MACE-MPA-0 (machine-learned potential) run on NaZnSb in F-43m finished: polycrystalline P-wave velocity = 2.972 km/s, S-wave velocity of the polycrystalline material = 1.160 km/s, Debye temperature (elastic) = 133.0 K
r2SCAN run on Zr3Cu2AuGa3Sn3 in P-1 finished: polycrystalline P-wave velocity = 4.464 km/s, S-wave velocity of the polycrystalline material = 2.324 km/s, Debye temperature (elastic) = 293.6 K
EAM (force field) run on Zr6AuAg in Pm-3 finished: polycrystalline P-wave velocity = 3.895 km/s, S-wave velocity of the polycrystalline material = 1.389 km/s, Debye temperature (elastic) = 166.3 K
PET-OMAD-S (machine-learned potential) run on half-Heusler TaCoSn in F-43m finished: polycrystalline P-wave velocity = 4.839 km/s, S-wave velocity of the polycrystalline material = 2.608 km/s, Debye temperature (elastic) = 337.1 K
PBEsol run on Rh7Ga in Fm-3m finished: polycrystalline P-wave velocity = 6.163 km/s, S-wave velocity of the polycrystalline material = 3.402 km/s, Debye temperature (elastic) = 473.8 K
PBEsol run on SrMgIn2 in Fm-3m finished: polycrystalline P-wave velocity = 3.241 km/s, S-wave velocity of the polycrystalline material = 1.642 km/s, Debye temperature (elastic) = 183.4 K
PBEsol run on Ca4Ir3RhAg2 in Cm finished: polycrystalline P-wave velocity = 4.118 km/s, S-wave velocity of the polycrystalline material = 2.067 km/s, Debye temperature (elastic) = 251.1 K
PBEsol run on Y2ScCu3O6 in C2/m (remark: doubtful: it relaxed to a cell whose proportions differ from the given one's by over 8%) finished: polycrystalline P-wave velocity = 6.115 km/s, S-wave velocity of the polycrystalline material = 2.795 km/s, Debye temperature (elastic) = 387.5 K
PBEsol run on Ta4V4AlSn3 in P2/m finished: polycrystalline P-wave velocity = 5.087 km/s, S-wave velocity of the polycrystalline material = 2.690 km/s, Debye temperature (elastic) = 351.2 K
PBEsol run on Ba2ZrTiS6 in Fm-3m finished: polycrystalline P-wave velocity = 5.517 km/s, S-wave velocity of the polycrystalline material = 3.027 km/s, Debye temperature (elastic) = 353.1 K
PET-OMAD-S (machine-learned potential) run on Mg3GaN in Pm-3m finished: polycrystalline P-wave velocity = 6.332 km/s, S-wave velocity of the polycrystalline material = 3.695 km/s, Debye temperature (elastic) = 488.2 K
HSE12s run on InGaSb2O8 in P-1 finished: polycrystalline P-wave velocity = 7.252 km/s, S-wave velocity of the polycrystalline material = 3.984 km/s, Debye temperature (elastic) = 590.0 K